r²SCAN+rVV10 run on In2Pa2Se5 (Cmce, #64) finished: field gradient Vzz (In) = -3.06 ×10²¹ V/m², field gradient's asymmetry (In) = 0.83, quadrupole coupling size (In) = 57.1 MHz, highest NQR line (In) = 8.97 MHz
r2SCAN run on Y3MgRh2 (Ibam) finished: volume = 25.1 Å³ per atom